monoclinic SnGe2Te3 (space group Cm), substitutional C on the Ge site (site 4 of 4), substitution level 1/12 by PET-OMAD-S (machine-learned potential) => substitutional energy 4.27 eV
tetragonal IrIn6 (space group P4/mmm), substitutional Mg on the In site (site 1 of 3), substitution level 1/24 by r²SCAN+SOC (remark: doubtful: it includes the strain energy of another functional's geometry) => substitutional energy -0.35 eV
cubic IrPtSi (space group F-43m), substitutional Bi on the Si site, substitution level 1/8 by DFT (r2SCAN) => substitutional energy 4.56 eV
rhombohedral Ba3Ag2 (space group R-3), substitutional La on the Ba site (14-fold site), substitution level 1/18 by BLYP (remark: doubtful: it includes the strain energy of another functional's geometry) => substitutional energy 0.53 eV
trigonal Nb2W2S7Te (space group P3m1), substitutional Ta on the W site (site 2 of 2), substitution level 1/6 by rev-vdW-DF2 (remark: doubtful: it includes the strain energy of another functional's geometry) => substitutional energy -1.19 eV
bcc Fe, substitutional Ge impurity, substitution level 1/32 by DFT (r2SCAN) (remark: doubtful: it includes the strain energy of another functional's geometry) => substitutional energy -0.85 eV
tetragonal Sr2Pd4CuSi3 (space group P-4m2), substitutional Ga on the Si site (4-fold site), substitution level 1/12 by DFT (PBEsol) => substitutional energy 0.01 eV
monoclinic Cs2TaBr2I4 (space group C2/m), substitutional Rb on the Cs site, substitution level 1/8 by WC (remark: doubtful: it includes the strain energy of another functional's geometry) => substitutional energy 0.34 eV
Ca2RuIr3Si4 (space group P-4m2), Y substituting for Ca, 1 in 8 by DFT (LDA) (remark: doubtful: it includes the strain energy of another functional's geometry) => substitutional energy -0.80 eV
tetragonal CaCu2AlS4 (space group I-42m), substitutional Ga on the Al site, substitution level 1/4 by DFT (r2SCAN) => substitutional energy 1.05 eV
stannite Cu2HgSnTe4, substitutional Mg on the Hg site, substitution level 1/4 by SevenNet-l3i5 (machine-learned potential) => substitutional energy -1.31 eV
orthorhombic Ni2SnAs (space group Pmmn), substitutional In on the Sn site, substitution level 1/8 by N12 => substitutional energy 0.33 eV
D022 TiAl3, substitutional Sb on the Al site (site 1 of 2), substitution level 1/27 by DFT (r2SCAN) => substitutional energy 0.68 eV
antifluorite Mg2C, substitutional Sn on the Mg site, substitution level 1/32 by PET-OMat-S (machine-learned potential) => substitutional energy 2.36 eV
TaMoS3Se (space group P3m1), Sb substituting for Se (next to 3 Ta), 1 in 6 by r²SCAN+D3(BJ) => substitutional energy 2.11 eV
rhombohedral Cd7STe6 (space group R3m), substitutional Al on the Cd site (site 5 of 7), substitution level 1/21 by r²SCAN+D3(BJ)-ATM => substitutional energy 0.57 eV
B4N3P (space group Amm2), Se substituting for P, 1 in 8 by TPSS (remark: doubtful: it includes the strain energy of another functional's geometry) => substitutional energy 3.46 eV
anosovite-type Ta3N5, substitutional Sn on the Ta site (site 2 of 2), substitution level 1/18 by r²SCAN+D3(BJ)-ATM (remark: doubtful: it includes the strain energy of another functional's geometry) => substitutional energy 5.97 eV
tetragonal Pd2CuSn (space group P4/mmm), substitutional In on the Sn site, substitution level 1/8 by r²SCAN+SOC (remark: doubtful: it includes the strain energy of another functional's geometry) => substitutional energy -0.38 eV
orthorhombic InSe (space group Pmmn), substitutional Pb on the In site (6-fold site), substitution level 1/12 by PET-OMat-S (machine-learned potential) => substitutional energy -0.11 eV
orthorhombic Ti2NbCo6Al3 (space group Pmm2), substitutional Mg on the Ti site (next to 4 Al and 8 Co), substitution level 1/8 by r²SCAN+rVV10+SOC (remark: doubtful: it includes the strain energy of another functional's geometry) => substitutional energy 0.89 eV
tetragonal Zr3Au2In (space group P4/mmm), substitutional W on the Zr site (next to 4 Au, 4 In and 4 Zr), substitution level 1/12 by optB88-vdW (remark: doubtful: it includes the strain energy of another functional's geometry) => substitutional energy 2.27 eV
tetragonal CaLa2Se4 (space group I-42d), substitutional I on the Se site, substitution level 1/16 by rev-vdW-DF2 (remark: doubtful: it includes the strain energy of another functional's geometry) => substitutional energy 1.44 eV
Ca3Ga3Si2TaO14 (space group P321), Cl substituting for O (next to 1 Ga and 1 Si), 1 in 28 by optB86b-vdW (remark: doubtful: it includes the strain energy of another functional's geometry) => substitutional energy 4.75 eV